Simulation summary

Compound & Space group & Case & Theory & Maximum host-atom displacement [Å] \\
\hline
USiSe & I4/mmm & neutral interstitial selenium, 30-atom cell & PBEsol & 2.573 \\
GdSiO & C2/m & neutral Gd interstitial, 24-atom cell & PBEsol & 1.710 \\
YPd2Si & P63/mmc & neutral Y interstitial, 32-atom cell & r2SCAN & 0.777 \\
MnAu$_2$Al & P6$_3$/mmc & neutral oxygen in an interstitial position, 32-atom cell & r2SCAN & 0.303 \\
Pt$_2$Cu$_3$ & C2/m & neutral carbon in an interstitial position, 30-atom cell & r2SCAN & 0.174 \\
ordered Zr$_{0.75}$Ti$_{0.25}$N & I4/mmm & neutral hydrogen in an interstitial position, 32-atom cell & r2SCAN & 0.157 \\
Ga$_3$AlN$_2$P$_2$ & Amm2 & neutral antisite phosphorus on the aluminum sublattice, 32-atom cell & r2SCAN & 0.496 \\
Cd4Zn2S3Te3 & P3m1 & neutral O interstitial, 36-atom cell & r2SCAN & 1.537 \\